DFT results

2H-MoSe2 (space group P63/mmc), interstitial N
functional: G0W0 from r2SCAN + r2SCAN+rVV10 relaxation energies
remark: not converged with the cell's size; a lower state may be missing; not checked against measurements
(+1/0) defect level above the top of the valence band: 0.17 eV

zinc-blende GaP (space group F-43m, #216), P vacancy, charge 0, spin 1/2, about Cs symmetry, nucleus: P with 4 Ga at 2.35 to 2.37 Å, 2.35 Å from the atom with the most spin, mean of 2 alike
functional: HSE06
remark: this charge is never the stable one; the isotropic part lacks core polarization
weakest principal phosphorus-31 hyperfine coupling: 65.0 MHz
middle principal phosphorus-31 HFC value by magnitude: 67.2 MHz
strongest principal phosphorus-31 hyperfine coupling: 102 MHz